Calculated properties

CdSi4P4Cl2 (P63mc)
functional: r²SCAN+rVV10
computed band gap Eg: 0.79 eV

triclinic DyB2O4Cl (P-1)
functional: r²SCAN+rVV10
modulus of rigidity (G): 43 GPa
elastic modulus: 108 GPa

cubic SrLaCu4 (F-43m)
functional: DFT (PBEsol)
magnetic moment: 0.00 Bohr magnetons per atom

RbAuCl3 (C2/m), no spin
functional: r²SCAN+rVV10
density: 4.60 g/cc
cohesion energy: 2.97 eV/atom

monoclinic NiHfTa2O8 (P2)
functional: DFT (PBE)
computed band gap Eg: 1.50 eV

monoclinic Zr2I3Br (P21/m)
functional: r²SCAN with spin-orbit coupling
r2SCAN+SOC band gap: 0.17 eV

rhombohedral Tl3BiS3 (R3m)
functional: r²SCAN+rVV10
formation energy from the elements: -0.42 eV/atom

LaPtGe (I41md)
functional: DFT (PBEsol)
square-wire resistivity ρ (w = 8 nm, T = 300 K): 148.5 uOhm cm